{"formula": "VRaF6", "sg": "R-3m", "xc": "LMBJ", "remark": "doubtful", "CBM effective mass [m_e]": 7.25}
{"formula": "C10H4Br2N4S4", "sg": "P2_1/c", "xc": "TM", "CBM effective mass [m_e]": 1.69}
{"formula": "NbGaBa2O6", "sg": "P4/mmm", "xc": "hybrid DFT (HSE06)", "remark": "doubtful", "CBM effective mass [m_e]": 0.44}
{"formula": "C2H12Ga2N2", "sg": "P2_1/c", "case": "at p = 1.5 GPa", "xc": "r2SCAN+D4", "remark": "doubtful", "CBM effective mass [m_e]": 1.48}
{"formula": "Ge2N2O", "sg": "Cmc2_1", "case": "ε = +2% along [010], all other strain components zero", "xc": "mBJ", "CBM effective mass [m_e]": 0.38}
{"formula": "CaCu2SiSSe3", "sg": "Cm", "xc": "TASK", "CBM effective mass [m_e]": 0.33}
{"formula": "Ga2S3", "sg": "Cm", "case": "+1.6% uniaxial strain along [001], other dimensions held", "xc": "GLLB-SC", "CBM effective mass [m_e]": 0.38}
{"formula": "CdCr2GeO6", "sg": "R3", "xc": "DFT (PBEsol)", "CBM effective mass [m_e]": 1.39}
{"formula": "ordered Ga0.75Al0.25P0.25Sb0.75", "sg": "Pmm2", "xc": "TASK", "CBM effective mass [m_e]": 0.17}
{"formula": "MgAlInSiO6", "sg": "R3", "xc": "mBJ", "CBM effective mass [m_e]": 0.43}
{"formula": "InSiTe3", "sg": "C2/m", "xc": "DFT (r2SCAN)", "CBM effective mass [m_e]": 0.52}
{"formula": "PdKCsSi2", "sg": "P3m1", "case": "lattice parameters set to CsRbPdSi2 values", "xc": "LMBJ", "CBM effective mass [m_e]": 0.40}
{"formula": "chalcopyrite CuGaTe2", "sg": "I-42d", "case": "+1% uniaxial strain along [110]", "xc": "hybrid DFT (HSE06)", "CBM effective mass [m_e]": 0.10}
{"formula": "VNb2TaO10", "sg": "Cm", "case": "at p = 8 GPa", "xc": "DFT (PBEsol)", "CBM effective mass [m_e]": 0.63}
{"formula": "ordered Hf0.25Zr0.75O2", "sg": "C222", "xc": "LAK", "CBM effective mass [m_e]": 0.67}
{"formula": "ordered Ge0.75Si0.25C", "sg": "P-6m2", "case": "ε = +2% along [11-20], all other strain components zero", "xc": "HLE16", "CBM effective mass [m_e]": 0.54}